DFT results

When a surface C atom (bonded to 3 H, and to O of the adsorbate; 1.2 Å below the adsorbate-free surface's top heavy atom) beside reacted atomic O (turned into CH3O (with CH3 from the slab, on Si)) on non-crystalline SiO$_2$ carrying 4.1 Si-CH$_3$ terminations per nm² of surface (coverage 0.69 per nm²) is calculated with r2SCAN ΔSCF on r2SCAN+rVV10 geometries (remark: its lab check passed, but had no case like this; one small patch, and a learned potential made the glass; other products may be lower), the C 1s BE (vs. E$_{vac}$ of the adsorbate-free surface, one-point calibration to experiment) is 291.45 eV.